Calculated properties

When MnTe4Zn3 (P-42m, #111) (-0.8% biaxial strain in the (110) plane) is calculated with revM11, the computed bandgap energy is 6.5 eV. When BiLi2Rb4Sb (Amm2, #38) (+3% uniaxial strain along [001], other dimensions held) is calculated with HSE12, the computed bandgap energy is 1.1 eV. We ran rVV10 on GaBr2I (C2/m) (at 1 GPa) and found that its computed bandgap energy is 2.1 eV. When zirconium monosulfide (P4/nmm, #129) (+1.6% biaxial strain in the (110) plane) is calculated with optB88-vdW, the computed bandgap energy is 0.0 eV. As measured, unstrained ZrS (NaCl type, Fm-3m) has a band gap of 0 eV (a metal, no gap). We ran GGA-PBEsol on CuGa2LiS3Se (Cm, #8) and found that its computed bandgap energy is 1.0 eV. We ran HSE06 hybrid DFT on Ag2CuPt (P4mm, #99) and found that its computed bandgap energy is 0.0 eV. When La2TaNb3Ir4 (C222) is calculated with HSE06 hybrid DFT, the computed bandgap energy is 0.0 eV. We ran HSE06 hybrid DFT on Cd3MgS2Se2 (R3m, #160) and found that its computed bandgap energy is 0.9 eV.